crystal; space group; case; method; remark; result; measured
Ni2InBi; Pmn21; (100) surface, 4.1 Å film; SevenNet-l3i5 (machine-learned potential); -; surface energy per unit area 0.4 J/m2; -
(001)-oriented Ge2 Hf1 surface; Cmcm, #63; thickness t = 7.5 Å; PBEsol; -; electron work function 4.2 eV; -
ordered Mo0.25W0.75S3; P4, #75; -; r2SCAN+D3(BJ); -; effective mass of electrons 0.40 m0; -
C6 Mo1 Si5; Cm, #8; P substituting for C (site 6 of 6), 1 out of 18; AM05; -; electronic density of states near the Fermi level (within about 0.4 eV) 0.155 states/eV per atom; -
LiAgTe; F-43m; (110) surface, 6.9 Å film; PBE; -; calculated smallest valence-to-conduction band gap at the same k-point 1.433 eV; -
Ge1 Si2 Sn3; I-4m2, #119; -; PET-OMAD-S (machine-learned potential); -; "Voigt–Reuss–Hill shear modulus 25.34 GPa; Hill Young's modulus E_H 66.02 GPa; elastic modulus C11 91.96 GPa; elastic modulus C12 31.32 GPa; elastic modulus C13 43.74 GPa; elastic modulus C33 81.06 GPa"; -
Cu3NiZn4; I4/mmm; -; PBEsol; -; electronic density of states near the Fermi level (within about 0.4 eV) 0.332 states/eV per atom; -
(0001)-oriented ilmenite CdSnO3 surface; -; thickness t = 5.0 Å; PBEsol; -; ionization potential (IP) 6.1 eV; -
Mg3Zn3GaAl3O12; Cm; -; MACE-MPA-0 (machine-learned potential); -; V/N 11 A^3/atom; -
(110)-oriented Co1 Fe1 Mn1 Pt1 surface; P4mm, #99; thickness t = 6.1 Å; PBE; -; magnetic moment 2.2 Bohr magnetons per atom; -
brookite TiO2; Pbca; (010) surface, 9.2 Å film; PBEsol; -; surface energy per unit area 1.0 J/m2; TiO2 (brookite, Pbca): mean surface energy = 1 J/m² (calorimetry)
ordered W0.5Mo0.5N; P63/mmc, #194; Sn substituting for Mo, Sn doping level: 25%; PBE; -; electronic density of states near the Fermi level (within about 0.4 eV) 0.411 states/eV per atom; -
Bi1 Sb3 Se2 Te4; -; 2D sheet; PBEsol+D3(BJ); -; ionization potential (IP) 4.8 eV; -
Mo3 S5 Se3 W1; Cm, #8; Cr substituting for Mo (site 1 of 3), 1 out of 6; PBE+D3(BJ); doubtful; "unit-cell parameter a 25.25 Å; unit cell dimension b 3.186 Å; c 5.513 Å; mean distance between the dopant and its 6 nearest neighbours 2.383 Å; volumetric strain based on volume per atom -0.976 %"; -
Cu1 Pd3; I4/mmm, #139; neutral vacant Pd site (site 2 of 2), periodic cell with 32 atoms; r2SCAN; doubtful; electronic density of states near the Fermi level (within about 0.4 eV) 0.943 states/eV per atom; -
(001)-oriented Co1 Fe1 surface; Imma, #74; thickness t = 15.9 Å; PBEsol; -; "electronic density of states near the Fermi level (within about 0.2 eV) 0.777 states/eV per atom; spin polarization P close to the Fermi level -55.14 %; largest on-site spin moment 2.816 μ_B"; -
ordered In0.2Ga0.8P; Cm, #8; -; LDA; doubtful: it includes the strain energy of another functional's geometry; enthalpy of formation -0.3 eV atom⁻¹; -
Ca3 Cd1 I2 N2; Cmm2, #35; -; PBEsol; doubtful; harmonic mean of the directional hole effective masses 1.607 m0; -
Mo1 O1 S3 W1; -; 2D sheet; revPBE; -; enthalpy of formation -1.0 eV atom⁻¹; -
CaV2O6; C2/m; (110) surface, 3.4 Å film; PBE; doubtful: it includes the strain energy of another functional's geometry; surface energy per unit area 0.4 J/m2; -
ordered MoSe0.75Te1.25; Pm, #6; In substituting for Mo (site 4 of 4), In doping level: 12.5%; PBE+D3(BJ); -; electronic density of states near the Fermi level (within about 0.4 eV) 0.403 states/eV per atom; -
(010)-oriented ordered Mg0.5Zn0.5O surface; C2/m, #12; thickness t = 6.0 Å; PBEsol; -; ionization potential (IP) 4.9 eV; -
ordered Sn0.5Ge0.5O2; Cmmm, #65; neutral vacant Ge site, periodic cell with 24 atoms; PBE; -; "M_tot per cell 4 μ_B; largest on-site spin moment 0.343 μ_B"; -
C3 Ge1 Si4; P-43m, #215; -; LDA; doubtful; electronic density of states near the Fermi level (within about 0.4 eV) 0.106 states/eV per atom; -